[r²SCAN] bare amorphous InGaZnO4, recoil ejection of O from the surface, kick along the outward normal to the O atom, which has 1 O-In and 1 O-Ga bonds to the surface and is outermost, 1.16 nm² cell at 0 K (remark: a learned potential made the glass): length of its O-In bond to the surface (before the kick) = 2.01 Å, length of its O-Ga bond to the surface (before the kick) = 1.79 Å, Bader charge of the kicked O (before the kick) = -1.15 e, mean Bader charge of the Ga bonded to it (before the kick) = 1.84 e, mean Bader charge of the In bonded to it (before the kick) = 1.80 e